Li₂TaPO₆ [R3] / HSE06@PBE / computed largest gap near E_F 5.554 eV / computed energy separation between the highest filled and lowest empty states 5.554 eV
β-Ge3N4 [P63/m] / TPSS / computed largest gap near E_F 2.023 eV / computed energy separation between the highest filled and lowest empty states 2.023 eV
wurtzite SiGe [P63mc] / rSCAN / computed largest gap near E_F 0.661 eV / computed energy separation between the highest filled and lowest empty states 0.661 eV [lab value: Si0.5Ge0.5 (alloy, amorphous): optical gap 1.43 eV (film, hydrogenated a-Si,Ge:H, about 50 at.% Ge, magnetron sputtered, Tauc plot)]
NaV₃O₈ [P2₁/m], neutral native oxygen interstitial, 48 atoms per supercell / PBEsol / computed largest gap near E_F 1.341 eV / computed energy separation between the highest filled and lowest empty states 1.341 eV
AlGaN₂ [P3m1] / optB88-vdW / computed largest gap near E_F 2.830 eV / computed energy separation between the highest filled and lowest empty states 2.830 eV
Mg₃ZnO₄ [Pm3̄m], neutral magnesium-site vacancy, 32 atoms per supercell / LDA (remark: doubtful: the moment doesn't fit the electron count, so bands are partly filled on this k-mesh) / computed largest gap near E_F 2.706 eV / computed energy separation between the highest filled and lowest empty states 0.000 eV
CaLaAlO₄ [I4mm], neutral oxygen-site vacancy (next to 2 Al), 35 atoms per supercell / HSE06@PBE / computed largest gap near E_F 3.264 eV / computed energy separation between the highest filled and lowest empty states 1.864 eV
WSSe, neutral selenium-site vacancy in a sheet, 36 atoms per supercell / HSE06@PBE / computed largest gap near E_F 1.792 eV / computed energy separation between the highest filled and lowest empty states 1.792 eV
Ge2SiN4 [Imma], Al substituting for Si, 1 in 4 / PBEsol (remark: doubtful: the moment doesn't fit the electron count, so bands are partly filled on this k-mesh) / computed largest gap near E_F 2.182 eV / computed energy separation between the highest filled and lowest empty states 0.000 eV
AgCd₂CCl [Pm], nickel replacing silver, 1 in every 6 substituted / r2SCAN / computed largest gap near E_F 0.418 eV / computed energy separation between the highest filled and lowest empty states 0.418 eV
SiCO₄ [C222₁], gallium replacing carbon, 1 in every 4 substituted / vdW-DF-cx / computed largest gap near E_F 5.968 eV / computed energy separation between the highest filled and lowest empty states 0.000 eV
MgZnSe₂ [P3m1] / PBE / computed largest gap near E_F 1.905 eV / computed energy separation between the highest filled and lowest empty states 1.905 eV
MgZnF₄ [Cmmm], neutral magnesium antisite on the zinc site, 24 atoms per supercell / HSE06@PBE / computed largest gap near E_F 7.918 eV / computed energy separation between the highest filled and lowest empty states 7.918 eV
BiBr₃ [C2/m] / PBEsol+D3 / computed largest gap near E_F 2.672 eV / computed energy separation between the highest filled and lowest empty states 2.672 eV
ScAlSb₂ [R3m], magnesium replacing scandium, 1 in every 7 substituted / PBEsol / computed largest gap near E_F 0.859 eV / computed energy separation between the highest filled and lowest empty states 0.000 eV
diamond cubic Si [Fd-3m], neutral Li interstitial, 54-atom cell / WC / computed largest gap near E_F 0.451 eV / computed energy separation between the highest filled and lowest empty states 0.000 eV [lab value: undoped Si (Fd-3m): band gap 1.11 eV (300 K)]